Simulation summary

LDA predicts that BaPbTi2O6 (P4/mmm) has a formation enthalpy of -3.10 eV atom⁻¹. PBEsol+D3 predicts that Cs2BaPbCl6 (P4/mmm) has a formation enthalpy of -2.19 eV atom⁻¹. rev-vdW-DF2 gives LiAuTaCl6 (R3) a formation enthalpy of -1.20 eV atom⁻¹. GGA-PBEsol predicts that TaNbC2 (R-3m) has a formation enthalpy of -0.67 eV atom⁻¹. vdW-DF-C09 gives In2AuSb3 (P-3m1) (remark: doubtful: it includes the strain energy of another functional's geometry) a formation enthalpy of 0.03 eV atom⁻¹. GGA-PBEsol gives Fe2Co3Pt (Cmmm) a formation enthalpy of 0.00 eV atom⁻¹. PBEsol+D3(BJ) gives NaTl-type LiZn (Fd-3m) a formation enthalpy of -0.21 eV atom⁻¹. PBE+D3 gives InGa3Se4 (P3m1) (remark: doubtful: it includes the strain energy of another functional's geometry) a formation enthalpy of -0.57 eV atom⁻¹. GGA-PBE predicts that MgZnO2 (Cm) (Cm order with 54% unlike pairs) has a formation enthalpy of -2.06 eV atom⁻¹. GGA-PBE predicts that ZrGeSi4N8 (Pm) has a formation enthalpy of -0.84 eV atom⁻¹. r²SCAN gives Mg3InAlO6 (R3m) (remark: doubtful: it includes the strain energy of another functional's geometry) a formation enthalpy of -2.54 eV atom⁻¹. WC predicts that RuTeSe (Pmn21) has a formation enthalpy of -0.40 eV atom⁻¹. GGA-PBEsol predicts that CrMnPGe (Cm) (remark: doubtful) has a formation enthalpy of -0.35 eV atom⁻¹. LDA predicts that Ti5CN4 (C2/m) has a formation enthalpy of -2.02 eV atom⁻¹. GGA-PBE gives Sn2GeSiO8 (C2) (remark: doubtful: it includes the strain energy of another functional's geometry) a formation enthalpy of -1.62 eV atom⁻¹. LDA predicts that MgZnGa4O8 (F-43m) (remark: doubtful: it includes the strain energy of another functional's geometry) has a formation enthalpy of -2.22 eV atom⁻¹. PBE+D3(BJ) gives Mo4Se5Te3 (P3m1) a formation enthalpy of -0.50 eV atom⁻¹. GGA-PBE predicts that HgSnBi2 (R3m) has a formation enthalpy of 0.12 eV atom⁻¹. PET-MAD-S 1.6 (machine-learned potential) predicts that AlCu (R-3m) has a formation enthalpy of -0.11 eV atom⁻¹. When AlCu (C2/m) is measured, the formation enthalpy is -9.8 kcal/mol (298 K). GGA-PBEsol predicts that Ge2STe (P4/mmm) (remark: doubtful: it includes the strain energy of another functional's geometry) has a formation enthalpy of -0.07 eV atom⁻¹. GGA-PBE predicts that Ba3In2O6 (I4/mmm) (remark: doubtful: it includes the strain energy of another functional's geometry) has a formation enthalpy of -2.16 eV atom⁻¹. MACE-MPA-0 (machine-learned potential) predicts that CaCdNi5Zn5 (P3m1) has a formation enthalpy of -0.13 eV atom⁻¹. LDA gives Zn3InScO6 (R3m) a formation enthalpy of -2.14 eV atom⁻¹. GGA-PBE predicts that Tm2Fe12Co5 (R-3m) has a formation enthalpy of -0.05 eV atom⁻¹.